Computed values

Q: What does r2SCAN+U+rVV10 give for CrNaK$_2$Br$_6$ (P2$_1$/c)?
A: The nearest neighbours (Cr–Br) is 2.52 Å, the nearest neighbours (Na–Br) is 2.87 Å and the nearest neighbours (K–Br) is 3.23 Å.

Q: What does r2SCAN meta-GGA give for Ca$_2$NAt (R-3m)?
A: The volume is 24 Å³ per atom.

Q: What does HSE06 hybrid DFT give for LaCeSiCl2 (P3m1)?
A: The theoretical band gap is 0.7 eV.

Q: What does r2SCAN meta-GGA give for Al$_4$GaIr (I4$_1$/amd)?
A: The theoretical band gap with spin-orbit coupling is 0.00 eV.

Task: estimate the r2SCAN meta-GGA result for Sr3PtAg (Cmmm).
Answer: absorption of a small sphere in water (400 to 700 nm) 39 μm²/μm³ and absorption of a small sphere in water (700 to 1350 nm) 8.0 μm²/μm³

Q: What does r2SCAN+U+rVV10 give for MnF$_4$ (Cmce)?
A: The field gradient Vzz (Mn) is -17.1 ×10²¹ V/m², the field gradient's asymmetry (Mn) is 0.02, the quadrupole coupling size (Mn) is 137 MHz and the highest NQR line (Mn) is 41.0 MHz.

Q: What does HSE06 hybrid DFT give for NbLi$_8$O$_6$ (P-1)?
A: The theoretical least direct gap is 2.03 eV.

Task: estimate the r2SCAN meta-GGA result for Zn$_{12}$Er (I4/mmm).
Answer: mean Bader charge (Er) 1.53 e and mean Bader charge (Zn) -0.13 e